First-principles data

Formula, Space group, System, Theory, Remark, Result
Tl2MnSiS4, I-42m, -, HSE06, -, maximum atom-resolved spin moment 4.498 μB
FeS2I, C2/m, "biaxially strained by +4.5% in the (001) plane, cell otherwise fixed", HSE06, -, maximum atom-resolved spin moment 1.315 μB
YCr2AlO6, R3, R3 order with 100% unlike pairs, r2SCAN, -, maximum atom-resolved spin moment 2.583 μB
Ba3Tb2O5Cl2, I4/mmm, -, HSE06, -, maximum atom-resolved spin moment 5.854 μB
Ca2CuAgNiO2S2, I-4m2, -, HSE06, "doubtful: the run may have ended in a false, metastable or unconverged electronic or spin state", maximum atom-resolved spin moment 0.002 μB
Na2FeBr4, Cmmm, "spin spiral, turn angle 120°", PBEsol, -, maximum atom-resolved spin moment 3.451 μB
MgMn3Hg2Te6, C2, keeping the MgCd3Hg2Te6 lattice, PBEsol, -, maximum atom-resolved spin moment 4.329 μB
Fe3GaTl2, P4/mmm, -, PBEsol, -, maximum atom-resolved spin moment 2.442 μB; local orbital moment on the most magnetic species 0.108 μB; shear modulus (VRH average) 27.96 GPa; VRH-averaged elastic modulus E 76.82 GPa; elastic stiffness coefficient c11 128.6 GPa; elastic stiffness coefficient c12 106.1 GPa